Calculated properties

r²SCAN+rVV10 gives the (101) surface of Ca2HgCdS4 in I-42m a specific surface energy of 0.49 J/m².
r²SCAN+rVV10 gives wurtz-kesterite copper zinc silicon sulfide (032) (remark: may be polar) a specific surface energy of 0.65 J/m².
r²SCAN predicts that Ag₂Na₅Tl₅ in R-3m has a formation energy from the elements of -0.09 eV atom⁻¹.
r²SCAN predicts that Ba₂CuIO₂ (10-1) in P2₁/m has a specific surface energy of 0.33 J/m².